| compound | symmetry | method | calculated energy by which the lowest direct gap exceeds the band gap with the DD-RSH-CAM functional [eV] |
|---|---|---|---|
| Cs6Ta5ReOCl4F30 | No. 1 | DD-RSH-CAM with spin-orbit coupling | 0.00 |
| InSi2P | Pmn21 | DD-RSH-CAM with spin-orbit coupling | 0.00 |